initially clean TiN(100) in which N is replaced by 3 Cl, 2.8 per square nanometre, recoil ejection of Ti from the surface, kick along the outward normal to Ti, 1 Ti-N and 4 Ti-Cl bonds to the surface, 0.48 Å below the highest atom, 0.71 nm² cell at 0 K, one trajectory at 9.7 eV recoil
functional: r²SCAN molecular dynamics
magnetic moment within the Ti's atomic spheres (at 83.67 fs): 2.30 μB
magnetic moment within the Ti's atomic spheres (at 106.13 fs): 2.43 μB
magnetic moment within the Ti's atomic spheres (at 131.39 fs): 2.42 μB
magnetic moment within the Ti's atomic spheres (at 159.46 fs): 2.42 μB